When sphalerite-type cadmium telluride (on the lattice of HgTe) is calculated with r²SCAN, the mean distance to the nearest neighbour is 2.848 Å and the mean distance from the Cd site to its 4 nearest neighbours is 2.848 Å.
We ran r²SCAN on a 2D sheet of tungsten disulphide (WS2) and found that its mean distance to the nearest neighbour is 2.410 Å, its height between the outermost atoms is 3.119 Å, its lattice constant a is 3.183 Å and its mean distance from the S site to its 3 nearest neighbours is 2.410 Å.